Formula; Symmetry; Case; Theory; Result
monoclinic Ni2GeSi; P21/m, no. 11; (001) slab, 11.3 Å slab; DFT (PBEsol); "average nearest-neighbor distance 2.287 Å; slab thickness between the outermost nuclei 10.18 Å; shortest nearest-neighbor distance 2.251 Å"
NaGeI3; P21/m; sheet, 2 layers; optB86b-vdW; VBM depth below vacuum 6.04 eV
TaMoS3Se; P3m1; -; PBE+D3(BJ); "unit-cell edge length a 3.259 Å; c 12.15 Å"
trigonal Hf2P2S; P-3m1, no. 164; (10-11) slab, 6.2 Å slab; PET-OMat-S (machine-learned potential); surface energy per unit area 0.78 J/m2
monoclinic TaVH; Cm, no. 8; (010) slab, 8.1 Å slab; DFT (PBEsol); E_vac − EF 3.79 eV
monoclinic SnSi7C8; Pm, no. 6; neutral carbon self-interstitial, supercell of 32 atoms; DFT (PBE); displacement d_max of the most displaced host atom 0.607 Å
rhombohedral BiI3; -; -; r²SCAN+D3(BJ); harmonic average of the effective mass of holes over crystal directions 1.277 m_e
tetragonal Al3PAs2; I-4m2, no. 119; -; DFT (PBEsol); "unit-cell edge length a 3.968 Å; c 16.82 Å"